{"compound": "Pna21 LiB3O5(100) on Fd-3m La2Hf2O7(110)", "method": "r2SCAN+rVV10", "W_sep [J/m2]": 0.88, "shortest nearest-neighbor distance across the interface [Å]": 1.41, "interface dipole Δ [eV]": 0.72}
{"compound": "substitutional Y on the Ti site at the TiSi(001)/Si(111) interface", "system": "1.95×10¹⁴ cm⁻²", "method": "r2SCAN", "remark": "the contact is strongly strained; an idealized interface; this method failed its lab check", "relative energy of an interstitial in bulk silicon (main interface site as zero) [eV]": 4.40, "relative energy E_rel at the titanium site in the 1st atomic plane of TiSi (main interface site taken as zero) [eV]": 0.00, "energy for Ti-site substitution in the second TiSi atomic layer with respect to the main interfacial site [eV]": 0.31, "energy relative to the main interface site (Ti site, third atomic layer of TiSi) [eV]": 0.84, "E(Ti site, bulk TiSi) − E(main interface site) [eV]": 0.72}
{"compound": "monoclinic TaON(100) with a monoclinic Y₂MoO₆(010) overlayer", "method": "r2SCAN+rVV10", "W_sep [J/m2]": 2.49, "shortest nearest-neighbor distance across the interface [Å]": 1.90, "interface dipole Δ [eV]": -0.64}
{"compound": "cubic Xe(100) with a tetragonal Ca₄Sb₂O(001) overlayer", "method": "r2SCAN+rVV10", "W_sep [J/m2]": 0.14, "shortest nearest-neighbor distance across the interface [Å]": 3.48, "interface dipole Δ [eV]": 0.27}
{"compound": "Nb₃Te/4H-SiC(0001̄) Schottky junction", "method": "r2SCAN with HSE06 band edges", "remark": "this method failed its lab check", "n-type barrier height [eV]": 1.11, "p-type barrier height [eV]": 2.03}
{"compound": "defect chalcopyrite ZnAl₂Te₄(100) contacted by cubic ScAl₃(110)", "method": "r2SCAN+rVV10 with HSE06 band edges", "remark": "this method failed a lab check: a barrier's change between two metals on one substrate", "n-type barrier height [eV]": 1.23, "p-type barrier height [eV]": 0.97}
{"compound": "substitutional Pt on the Ti site at the Ti₅Si₃(0001)/Si(111) interface", "system": "1.95×10¹⁴ cm⁻²", "method": "HSE06", "remark": "another sort of site lies lower; the contact is strongly strained; a lone dopant may differ; an idealized interface; the same calculation in r2SCAN failed its lab check", "relative energy E_rel at the titanium site in the 1st atomic plane of Ti₅Si₃ (main interface site taken as zero) [eV]": 0.00, "E(Ti site, bulk Ti₅Si₃) − E(main interface site) [eV]": 1.19}
{"compound": "MoRh3 on F-terminated diamond(001)", "method": "r2SCAN", "γ_int [J/m2]": -1.48}
{"compound": "monolayer GaS stacked on monolayer GeSe", "method": "r2SCAN+rVV10", "adhesion energy [meV Å⁻²]": 15.79, "interlayer separation [Å]": 3.449, "interface dipole Δ [eV]": -0.063}
{"compound": "cubic InAs(110)/cubic HfO₂(110) heterointerface", "method": "r2SCAN+rVV10 with HSE06 band edges", "valence band offset E_v(film) − E_v(substrate) [eV]": 2.68, "conduction band offset E_c(film) − E_c(substrate) [eV]": -2.46}
{"compound": "V₂B₃/AlSb(110) Schottky junction", "method": "r2SCAN with HSE06 band edges", "remark": "this method failed its lab check", "n-type barrier height [eV]": 0.91, "p-type barrier height [eV]": 0.66}
{"compound": "Ga in place of Si at the interface of TiSi(001) on Si(111)", "system": "1.95×10¹⁴ per cm²", "method": "r2SCAN", "remark": "an idealized interface; this method failed its lab check", "ΔΦ_Bn (doped − undoped) [eV]": 0.37}
{"compound": "monolayer ZrS2 on TiS2", "method": "r2SCAN+rVV10 with HSE06 band edges", "remark": "this method failed a lab check: a barrier's change between two contacts, against spectra", "n-type barrier height [eV]": 0.863, "p-type barrier height [eV]": 1.123}
{"compound": "Cmcm YGe(010) on R3m CsGeI3(11-20)", "method": "r2SCAN+rVV10", "shortest nearest-neighbor distance across the interface [Å]": 2.41, "interface dipole Δ [eV]": -2.23}
{"compound": "Tb/β-Ga₂O₃(001) Schottky junction", "method": "r2SCAN with HSE06 band edges", "remark": "this method failed its lab check; 4f levels left out", "n-type barrier height [eV]": -0.21, "p-type barrier height [eV]": 4.39}
{"compound": "tetragonal Ca₄As₂O(001) with an α-MoB(001) overlayer", "method": "r2SCAN+rVV10", "shortest nearest-neighbor distance across the interface [Å]": 2.85, "interface dipole Δ [eV]": 1.65}